amorphous InGaZnO4, O atom (bonded to 2 In and 1 Ga; 3.86 Å from the defect) at interstitial H (charge +1; as a hydroxyl; nearest metals In at 2.3 Å, Ga at 2.4 Å, In at 2.5 Å, Ga at 2.6 Å and Ga at 2.9 Å) | DFT (r2SCAN) (remark: not checked against measurements; a learned potential made the glass; without the cell's charged background, about 0.2 eV higher per unit of positive charge; with the core hole its sign may differ) | initial-state ΔBE(O 1s) vs. the O mean in the defect-free film: -0.03 eV | ΔEB(O 1s, initial state) with respect to the same site in the defect-free cell: 0.12 eV